Computed values

When a (100) thin film of HfZrMo (thickness ≈ 8 Å, Nb substituted for the outermost Zr) is calculated with HSE06, the density of states within about 0.2 eV of the Fermi level is 0.815 states/eV per atom. We ran r2SCAN on a substitutional Al impurity at the B site (Al_B) in LiBC₄N₄ in P4̄3m, no. 215 (substituted fraction x = 1/4) and found that its lattice constant a is 5.596 Å, its mean distance from the doped site to its 4 nearest neighbours is 1.956 Å and its change in volume per atom is 5.945 %. We ran HSE06 on the (110) surface of HfTiMoPd in P4mm (9.1 Å film) and found that its work function is 4.12 eV. When Ca₄ZnAl in P4/mmm, no. 123 is calculated with PBEsol, the density of states within about 0.4 eV of the Fermi level is 0.728 states/eV per atom. When a substitutional C impurity at the N site (C_N) (4-fold site) in Ba₅NbN₄F₂ in Amm2, no. 38 (substituted fraction x = 1/16) is calculated with PBEsol, the density of states within about 0.4 eV of the Fermi level is 0.211 states/eV per atom. We ran PBEsol+DMFT on a substitutional Cl impurity at the S site (Cl_S) (site 1 of 4) in CsCrP₂S₇ in C2, no. 5 (substituted fraction x = 1/28) and found that its largest lasting moment of a d shell in the paramagnet is 3.149 μB and its largest instantaneous moment of a d shell is 3.344 μB. When a neutral native Sn interstitial (Snᵢ) in CaSnO₃ in P2₁/c, no. 14 (40-site supercell) is calculated with HSE06 (remark: doubtful), the calculated widest gap near the Fermi level is 1.692 eV. In experiments on undoped CaSnO3 (orthorhombic perovskite, Pnma), the band gap is 4.4 eV. We ran BLYP on a neutral Ga vacancy (site 1 of 4) in InGa4P2Sb3 in R3m (30-atom cell, from the pure elements) (remark: doubtful: it includes the strain energy of another functional's geometry) and found that its defect formation energy is 0.75 eV. When the (010) surface of BaPtAuBi₂ in P2₁/m, no. 11 (9.8 Å thick film) is calculated with HSE06, the calculated band gap is 0.00 eV. When neutral In on the Sn site (In_Sn) (site 1 of 3) in La₂Pd₃InSn₄ in P4̄m2, no. 115 (30 atoms per supercell, pure elements as reference) is calculated with BEEF-vdW (remark: doubtful: it includes the strain energy of another functional's geometry), the defect formation energy is 0.10 eV. We ran r2SCAN on a substitutional Zn impurity at the In site (Zn_In) (next to 2 In and 10 Ir) in Ir₅In₃ in Cmmm, no. 65 (Zn doping level: 16.7%) and found that its lattice constant a is 7.413 Å, its lattice constant b is 8.310 Å, its lattice constant c is 4.104 Å, its mean distance from the doped site to its 12 nearest neighbours is 2.778 Å and its change in volume per atom is -2.040 %. When the (112̄0) surface of K₂Hg₂AsSb in P3m1, no. 156 (9.3 Å thick film) is calculated with HSE06, the calculated band gap is 1.46 eV. When YInSe2 in R3m is calculated with r2SCAN, the shear modulus (Hill average) is 18.95 GPa, the Young's modulus (Hill average) is 48.76 GPa, the elastic constant C11 is 67.41 GPa, the elastic constant C12 is 23.20 GPa, the elastic constant C13 is 22.21 GPa and the elastic constant C33 is 72.47 GPa. When a substitutional Ag impurity at the Pd site (Ag_Pd) in ScPdNiSi₃ in C2/m, no. 12 (substituted fraction x = 1/8) is calculated with HSE06, the density of states within about 0.4 eV of the Fermi level is 0.304 states/eV per atom. When the (001) surface of NaScGe2O6 in C2/c (10.7 Å film) is calculated with MACE-MPA-0 (machine-learned potential), the surface energy is 1.10 J/m2. When the (110) surface of MgMnAu₂ in Fm3̄m, no. 225 (9.0 Å thick film) is calculated with HSE06, the work function is 4.16 eV. When FrRb₄H₅ in Immm, no. 71 is calculated with PBEsol, the shear modulus (Hill average) is 8.60 GPa, the Young's modulus (Hill average) is 20.72 GPa, the Poisson's ratio (Hill average) is 0.205, the longitudinal speed of sound in a polycrystal is 2.589 km/s and the transverse speed of sound in a polycrystal is 1.577 km/s. When the (101̄0) surface of Mg₃RhAg₂ in P3̄m1, no. 164 (3.9 Å thick film) is calculated with HISS, the calculated band gap is 0.00 eV. When a neutral B interstitial in FeCo5Al6 in Cmmm (36-atom cell) is calculated with r2SCAN, the largest shift of a host atom is 0.288 Å. We ran LDA on the (11-20) surface of TiIr2RhAl4 in R-3m (10.7 Å film) (remark: not the ground state) and found that its density of states within about 0.2 eV of the Fermi level is 0.615 states/eV per atom, its spin polarisation near the Fermi level is 15.33 % and its largest spin moment on one atom is 0.808 μB. When the (010) surface of Cd₄HgS₃Te₂ in Cm, no. 8 (4.3 Å thick film) is calculated with r2SCAN+D4, the surface energy is 0.34 J/m2. We ran PBEsol on the (110) surface of CoPt₂ in I4/mmm, no. 139 (7.6 Å thick film) and found that its net moment is 0.88 μB/atom. We ran PBEsol+SOC on the (100) surface of Pr₂NBi in P4/nmm, no. 129 (4.6 Å thick film) and found that its net moment is 0.98 μB/atom. We ran DD-PBE0 on a substitutional Si impurity at the N site (Si_N) (site 3 of 8) in InAlN₂ in Pm, no. 6 (substituted fraction x = 1/16) (remark: doubtful) and found that its calculated widest gap near the Fermi level is 0.543 eV. Experiment gives Al0.5In0.5N (alloy, wurtzite, P63mc) an optical gap of 2.56 eV (film, sputtered on sapphire, degenerate n-type 10^20-10^21 cm-3, Burstein-Moss shifted). We ran HSEsol on a two-dimensional crystal of WMoS₃Se in C2/m, no. 12 (3-layer) and found that its calculated smallest direct gap is 1.950 eV and its hole mass (harmonic mean over directions) is 0.766 m_e. When a neutral native O interstitial (Oᵢ) in LaTaN₂O in Pbcm, no. 57 (40-site supercell) is calculated with r2SCAN, the largest shift of a host atom is 0.496 Å. When Mg substituting for Ti (6-fold site) in Ti2Co in Fd-3m (1 in 16) is calculated with PBEsol, the substitution energy is 1.19 eV. We ran r2SCAN on a neutral interstitial H atom (Hᵢ) in La₂PtSi₂ in C2/m, no. 12 (30-site supercell) (remark: doubtful: the average over energy may be far from the value at the Fermi level itself, and can even change the other way) and found that its density of states within about 0.4 eV of the Fermi level is 0.531 states/eV per atom. We ran PBEsol on Sc₅PtIn₄ in P4/mmm, no. 123 and found that its density of states within about 0.2 eV of the Fermi level is 0.838 states/eV per atom. We ran HSE06 on neutral Zn on the Mg site (Zn_Mg) (site 1 of 2) in Mg₄CdZnO₆ in C2/m, no. 12 (24 atoms per supercell, pure elements as reference) (remark: doubtful: it includes the strain energy of another functional's geometry) and found that its defect formation energy is 2.82 eV. We ran r2SCAN on LiSnS₂ in R3̄m, no. 166 and found that its density of states within about 0.4 eV of the Fermi level is 0.347 states/eV per atom. When YSeO₃F in P2₁/c, no. 14 is calculated with HSE12, the calculated widest gap near the Fermi level is 6.375 eV and the calculated gap between filled and empty levels is 6.375 eV.